bare Ru(0001), CF3C2H4SH adsorbed, 1.01 nm² cell | r2SCAN+rVV10 | d$_{min}$(S_molecule–Ru_surface) 2.30 angstrom | net Bader charge on the adsorbed molecule -0.02 e
D0a Cu$_3$Al, r2SCAN structure, axes a < c < b | r2SCAN + Boltzmann transport with a constant relaxation time (remark: this method missed its lab check on Hall coefficients for a constant mean free path) | weak-field ordinary Hall coefficient at 295 K with the magnetic field along the a axis 1.43 ×10⁻¹⁰ m³/C | low-field ordinary Hall constant at 295 K for a field applied along the b direction (positive if hole-like) 0.087 ×10⁻¹⁰ m³/C | ordinary weak-field Hall coefficient at 295 K with the field along the c axis (negative for electron-like carriers) 0.204 ×10⁻¹⁰ m³/C | ordinary ⟨R$_H$⟩ (295 K, B → 0, orientation average) 0.575 ×10⁻¹⁰ m³/C
LiTaO$_3$ (lithium tantalate) (space group R3c), LiNbO3-type structure, in shear on (11-20) along [1-100], other stresses relaxed | r2SCAN | Cauchy shear stress at 1.4% shear strain 1.31 GPa | Cauchy shear stress at 3.5% shear strain 3.31 GPa | Cauchy shear stress at 7% shear strain 6.37 GPa | Cauchy shear stress at 10.5% shear strain 9.06 GPa | Cauchy shear stress at 14% shear strain 11.0 GPa
low-density amorphous structure of InGaZnO$_4$ at 4.75 grams per cubic centimetre, H atom (of a hydroxyl; nearest O at 1.000 and 1.70 Å; its O has Ga at 1.87 Å (which has 4 O), Ga at 1.90 Å (4 O)) at interstitial H (charge +1; as a hydroxyl; nearest metals Ga at 2.5 Å, Ga at 2.5 Å, Zn at 2.6 Å, In at 2.9 Å and In at 3.2 Å) | HSE06 on r2SCAN geometries (remark: such values missed their lab check, which had only other elements; a learned potential made the glass; the structure isn't a minimum in HSE06) | NQCC C_Q for ²H 0.192 MHz | quadrupolar asymmetry 0.12